Formula & Symmetry & System & Method & Ionisation energy [eV] \\
\hline
Zn2O(SO4) & C2/m & (100) surface, ending in 2 O over Zn, from the bulk band edges & r2SCAN & 7.41 \\